Computed values

rock-salt gallium mononitride, Ir on the Ga site (Ir_{Ga}), 1 in 27
functional: HSE06
substitution energy E_sub: 2.05 eV

BaCa₃Pd (#221), Cd on the Pd site (Cd_{Pd}), 1 in 8
functional: PET-OMat-S (machine-learned potential)
substitution energy E_sub: 1.42 eV

Ba₃RhC₃N₃ (#176), Al on the C site (Al_{C}), 1 in 12
functional: PBEsol
substitution energy E_sub: 1.70 eV

Ti₃NbGe₈ (#21), vanadium on the Nb site, 1 in 4
functional: SevenNet-0 (machine-learned potential)
substitution energy E_sub: 0.61 eV

CrCuAl (P4/nmm), Zn substituting for Al, 1 in 8
functional: HSE06
substitution energy E_sub: 0.67 eV

La3Pd4Zn4 (C2/m), Ge substituting for Zn, 1 in 12
functional: r2SCAN
substitution energy E_sub: -0.43 eV

β-Li3PO4 (Pmn21), N substituting for O (site 3 of 3), 1 in 16
functional: optPBE-vdW
substitution energy E_sub: 5.54 eV

Hf₄ZnGa (#124), Si on the Ga site (Si_{Ga}), 1 in 4
functional: PET-MAD-S 1.6 (machine-learned potential)
substitution energy E_sub: -0.92 eV

Nb₂Mo₂C₃ (#12), Ti on the Nb site (Ti_{Nb}), 1 in 8
functional: MS-B86bl
remark: doubtful: it includes the strain energy of another functional's geometry
substitution energy E_sub: -0.86 eV

Sc₂InN₃ (#10), Ga on the In site (Ga_{In}), 1 in 4
functional: r2SCAN
substitution energy E_sub: -0.30 eV

InAl₃P₄ (#6), Zn on the Al site (Zn_{Al}) (site 2 of 3), 1 in 12
functional: PBEsol
substitution energy E_sub: 1.43 eV

Ti₂MoSi₂ (#127), Cr on the Mo site (Cr_{Mo}), 1 in 6
functional: PBEsol
substitution energy E_sub: 0.63 eV

Hf3NbN4 (R-3m), Bi substituting for Nb, 1 in 4
functional: mBEEF
remark: doubtful: it includes the strain energy of another functional's geometry
substitution energy E_sub: 6.48 eV

copper(I) tetracyanoborate (#215), Ta on the Cu site (Ta_{Cu}), 1 in 4
functional: HSE06
substitution energy E_sub: 2.25 eV

TiNb₅C₂N₄ (#1), O on the C site (O_{C}) (next to 6 Nb), 1 in 8
functional: MACE-MPA-0 (machine-learned potential)
substitution energy E_sub: -1.95 eV

CrNbCN (#123), P on the N site (P_{N}), 1 in 8
functional: PBEsol
substitution energy E_sub: 2.38 eV